Within optB88-vdW//r²SCAN+rVV10, RuO4 adsorbed on a full inhibitor layer of acetic acid (bound by AcOH + NH2* → C2H3O2* + NH3; 4.3 per nm²), less one molecule per cell, on amorphous Si$_3$N$_4$ with 4.3 NH$_2$ and 4.3 NH per 100 Å² of surface (1.16 nm² supercell) (remark: not checked against measurements; one patch of a glass that a learned potential made; the slab has a lower form) is found to have a molecular adsorption energy, E(surface + molecule) − E(surface) − E(molecule) of -0.75 eV. Within optB88-vdW//r²SCAN+rVV10, tetrakis(dimethylamido)hafnium adsorbed on a full inhibitor layer of aniline (bound by aniline → aniline*; 1.8 per nm²) on bare platinum(111) (1.67 nm² supercell) (remark: not checked against measurements) is found to have a molecular adsorption energy, E(surface + molecule) − E(surface) − E(molecule) of -1.30 eV. Within rev-vdW-DF2//r²SCAN+rVV10, tetrakis(dimethylamido)hafnium adsorbed on a full inhibitor layer of ethanol (bound by EtOH → C2H5O* + ½ H2; 6.7 per nm²), less one molecule per cell, on clean (100) surface of TiN (1.78 nm² supercell) (remark: not checked against measurements) is found to have a molecular adsorption energy, E(surface + molecule) − E(surface) − E(molecule) of -0.58 eV. HfCl4 adsorbed on a full inhibitor layer of trimethoxy(propyl)silane (bound by Si(nPr)(OMe)3 → SiC5H13O2* + CH2O* + ½ H2; 2.0 per nm²) on bare Mo(110) (1.54 nm² cell) was studied in optB88-vdW//r²SCAN+rVV10 (remark: not checked against measurements; it binds more strongly between the inhibitors), where its molecular adsorption energy, E(surface + molecule) − E(surface) − E(molecule) equals -0.62 eV. TiBr4 adsorbed on a full inhibitor layer of (dimethylamino)trimethylsilane (bound by SiMe3(NMe2) + H* → SiC3H9* + C2H7N; 0.7 per nm²) on SiOCH model surface of methylated a-SiO$_2$ (2.8 Si-CH$_3$/nm², 1.4 OH/nm²) (1.45 nm² supercell) was studied in r²SCAN+rVV10 (remark: not checked against measurements; one patch of a glass that a learned potential made; the slab may have a lower form), where its molecular adsorption energy, E(surface + molecule) − E(surface) − E(molecule) equals -0.50 eV. Within HSE06-D3(BJ)//r²SCAN+rVV10, bis(ethylcyclopentadienyl)ruthenium adsorbed on a full inhibitor layer of 3-hexyne (bound by hexyne + H* → C6H11*; 3.0 per nm²) on hydroxylated monoclinic ZrO2(-111), with 4.5 bridging OH per nm² (1.33 nm² cell) (remark: not checked against measurements) is found to have a molecular adsorption energy, E(surface + molecule) − E(surface) − E(molecule) of -0.69 eV. Within r²SCAN+rVV10, 1,2-ethanedithiol adsorbed on bare W(110) (1.13 nm² cell) is found to have a molecular adsorption energy, E(surface + molecule) − E(surface) − E(molecule) of -3.15 eV. Tetrakis(dimethylamido)hafnium adsorbed on a full inhibitor layer of bis(dimethylamino)dimethylsilane (bound by SiMe2(NMe2)2 + H* → SiC4H12N* + C2H7N; 1.7 per nm²), less one molecule per cell, on amorphous HfO$_2$ surface with an OH density of 6.7 nm⁻² (1.19 nm² supercell) was studied in ωB97M-V//r²SCAN+rVV10 (remark: not checked against measurements; one patch of a glass that a learned potential made), where its molecular adsorption energy, E(surface + molecule) − E(surface) − E(molecule) equals -1.49 eV. Within rev-vdW-DF2//r²SCAN+rVV10, tetrakis(dimethylamido)hafnium adsorbed on a full inhibitor layer of HCOOH (bound by HCOOH → CHO2* + ½ H2; 7.6 per nm²), less one molecule per cell, on bare ruthenium(0001) (1.57 nm² supercell) (remark: not checked against measurements) is found to have a molecular adsorption energy, E(surface + molecule) − E(surface) − E(molecule) of -0.77 eV. SiHCl3 adsorbed on Cl-terminated Si(100)-(2×1), one Cl per surface dimer atom (1.18 nm² supercell) was studied in rev-vdW-DF2//r²SCAN+rVV10 (remark: not checked against measurements), where its molecular adsorption energy, E(surface + molecule) − E(surface) − E(molecule) equals -0.25 eV. SiH4 adsorbed on H-terminated Ge(100)-(2×1), one H per surface dimer atom (1.28 nm² supercell) was studied in ωB97M-V//r²SCAN+rVV10 (remark: not checked against measurements), where its molecular adsorption energy, E(surface + molecule) − E(surface) − E(molecule) equals -0.28 eV. Within rev-vdW-DF2//r²SCAN+rVV10, aniline adsorbed on bare WC(0001), ending in W (0.88 nm² cell) (remark: not checked against measurements) is found to have a molecular adsorption energy, E(surface + molecule) − E(surface) − E(molecule) of -3.13 eV. Within optB88-vdW//r²SCAN+rVV10, tricarbonyl(trimethylenemethane)ruthenium adsorbed on a full inhibitor layer of bis(dimethylamino)dimethylsilane (bound by SiMe2(NMe2)2 + H* → SiC4H12N* + C2H7N; 1.8 per nm²), less one molecule per cell, on amorphous Al$_2$O$_3$ surface with an OH density of 7.2 nm⁻² (1.11 nm² supercell) (remark: not checked against measurements; one patch of a glass that a learned potential made; the slab has a lower form) is found to have a molecular adsorption energy, E(surface + molecule) − E(surface) − E(molecule) of -0.97 eV. MoCl5 adsorbed on a full inhibitor layer of ethanol (bound by EtOH + OH* → C2H5O* + H2O; 3.4 per nm²) on Mo native oxide, modeled as a-MoO$_3$ with 4.1 OH/nm² (1.46 nm² supercell) was studied in optB88-vdW//r²SCAN+rVV10 (remark: not checked against measurements; one patch of a glass that a learned potential made), where its molecular adsorption energy, E(surface + molecule) − E(surface) − E(molecule) equals -1.56 eV. Tricarbonyl(trimethylenemethane)ruthenium adsorbed on a full inhibitor layer of bis(dimethylamino)dimethylsilane (bound by SiMe2(NMe2)2 + H* → SiC4H12N* + C2H7N; 3.1 per nm²), less one molecule per cell, on amorphous Ta$_2$O$_5$ surface with an OH density of 4.7 nm⁻² (1.27 nm² supercell) was studied in r²SCAN+rVV10 (remark: not checked against measurements; one patch of a glass that a learned potential made; the slab has a lower form), where its molecular adsorption energy, E(surface + molecule) − E(surface) − E(molecule) equals -0.53 eV. Within rev-vdW-DF2//r²SCAN+rVV10, tetrakis(dimethylamido)hafnium adsorbed on a full inhibitor layer of 2,2,6,6-tetramethyl-3,5-heptanedione (enol) (bound by Hthd → C11H19O2* + ½ H2; 1.3 per nm²), less one molecule per cell, on bare copper(111) (1.48 nm² supercell) (remark: not checked against measurements) is found to have a molecular adsorption energy, E(surface + molecule) − E(surface) − E(molecule) of -1.44 eV.